First-principles data

According to harmonic transition-state theory on RPBE//rev-vdW-DF2, the reaction HCOOH* → HCO* + OH* on Rh(211) precovered with 1.7 hfac per nm² (1.78 nm² cell, hfac: hexafluoroacetylacetonate) (remark: the layer has a lower arrangement that the search missed; the search may have missed a lower arrangement of the layer; any barrier to entering the layer is left out) has a log10(reaction probability per collision from the gas) at 300 °C, site blocking by the layer ignored of -10.1.
At the RPBE at r²SCAN's lattice level, the silicon–silicon complex (SiAl–SiAl) in cubic aluminium arsenide (charge 0, Cs symmetry, local vibrational mode: the 3rd highest of 6 found about its light atoms, mostly of atoms other than the defect's Si and Si, in a phonon gap) (remark: its lab check passed, but had no case like this; the defect has a further local mode, which wasn't calculated) shows a harmonic vibrational frequency (64-site supercell, single k-point) of 322 cm-1.
At the r²SCAN level, an In atom (bonded to 5 O at 2.04 to 2.35 Å) in amorphous In-Ga-Zn oxide (In:Ga:Zn = 1:3:6) (defect-free, quenched sample 5) (remark: such values missed their lab check, which had only other elements; a learned potential made the glass) shows a ¹¹⁵In quadrupolar coupling constant C_Q of -138 MHz and an electric field gradient asymmetry parameter of 0.77.
At the RPBE ΔSCF on r²SCAN+rVV10 geometries level, an N atom (in C2H6N; bonded to 2 C, and to 2 W of the surface; one of 2 alike) of the adsorbed product of the step Ti(NMe2)3* → Ti(NMe2)2* + NMe2* (earlier: Ti(NMe2)4 dissociates at its bond to NMe2) on clean W(110) (adsorption density 0.88 nm⁻²) (remark: not checked against measurements; the product may have lower forms) shows a N 1s BE shift vs. N bonded to 2 C and Ti in Ti(NMe2)4(g) (adsorbate-free surface WF added) of 0.54 eV.